Formula  Case  Theory  Remark  Result
a-HfO2 slab with 6.7 surface OH per nm²  reaction [C6H6N]* + InMe3 → Me* + [C6H6N]InMe2 (InMe3 = trimethylindium) at a full inhibitor layer of aniline (bound by aniline + OH* → C6H6N* + H2O; 4.2 per nm²), simulation cell cross-section 1.19 nm²  HSE06-D3(BJ)//r²SCAN+rVV10  not checked against measurements; one patch of a glass that a learned potential made  apparent activation energy relative to the separated reactants 1.17 eV; surface reaction barrier starting from the adsorbed state 1.85 eV; reaction energy to the adsorbed products, relative to the separated reactants -0.23 eV; reaction energy between isolated reactants and isolated products 0.89 eV
bare W(110) slab  reaction Hf(NMe2)4 → Hf(NMe2)3* + NMe2* (Hf(NMe2)4 = tetrakis(dimethylamido)hafnium) at a full inhibitor layer of octylphosphonic acid (bound by OctPO3H2 → PC8H18O3* + ½ H2; 5.4 per nm²), less one molecule per cell,, simulation cell cross-section 1.48 nm²  r²SCAN+rVV10  not checked against measurements; a surface atom is drawn up, over an unknown barrier; from a constrained structure, not a true saddle; the inhibitors move aside, over an unknown barrier; the reference layer relaxed to a lower form  apparent activation energy relative to the separated reactants 9.47 eV; surface reaction barrier starting from the adsorbed state 10.04 eV; change in transition-state energy due to the inhibitor (inhibited − uninhibited, most favorable site on each) 13.06 eV
dried amorphous SiO2, with strained, exposed Si and 1.4 free OH per nm²  reaction Ru(EtCp)2 → RuC14H17* + H* (Ru(EtCp)2 = bis(ethylcyclopentadienyl)ruthenium) at a full inhibitor layer of aniline (bound by aniline → C6H6N* + H*; 1.4 per nm²), less one molecule per cell,, 1.45 nm² cell  optB88-vdW//r²SCAN+rVV10  not checked against measurements; an unconfirmed saddle; one patch of a glass that a learned potential made; the slab has a lower form  apparent activation energy relative to the separated reactants -0.67 eV
bare TiN(100)  reaction MoCl5 → MoCl4* + Cl* at a full inhibitor layer of acetone (bound by acetone → C3H5O* + ½ H2; 3.4 per nm²), 1.78 nm² cell  r²SCAN+rVV10  not checked against measurements; from a constrained structure, not a true saddle  apparent activation energy relative to the separated reactants -3.47 eV; change in transition-state energy due to the inhibitor (inhibited − uninhibited, most favorable site on each) 2.16 eV
bare Ru(0001) slab  reaction C4H10N* + H2 → BuNH2 + H* at a full inhibitor layer of butylamine (bound by BuNH2 → C4H10N* + ½ H2; 2.5 per nm²), simulation cell cross-section 1.57 nm²  optB88-vdW//r²SCAN+rVV10  r2SCAN+rVV10 missed its lab check on layers' densities and losses; a lower path may exist  apparent activation energy relative to the separated reactants 0.31 eV; largest Ea from a path minimum 0.49 eV